Simulation summary

Formula & Space group & Case & Theory & Energy relative to the unstrained cell [meV/atom] & Uniaxial stress, positive in tension [GPa] \\
\hline
Hg$_{5}$Se$_{4}$Te & I$\bar{4}$m2, tetragonal & [001] axis strained by +2%, remaining dimensions unchanged & PBEsol & 2.107 & 1.120 \\